First-principles data

| crystal | space group | system | method | result |
|---|---|---|---|---|
| CuPt-ordered InGaSb$_{2}$ | - | - | PET-MAD-S 1.6 (machine-learned potential) | volume 32.0 Å³/atom |
| Hg | P6/mmm | neutral O interstitial, 27-atom cell | GGA-PBE | largest shift of a host atom 0.230 Å |
| (1 0 0)-oriented SiGeO$_{4}$ surface | P2$_{1}$ | 13.0 Å thick | HSE06@PBE | electron affinity 4.85 eV |
| InAlO$_{3}$ (indium aluminum oxide) | P6$_{3}$/mmc | Mg-on-Al substitution (Mg$_\text{Al}$), site fraction 1/6 | GGA-PBE | substitution energy 2.56 eV |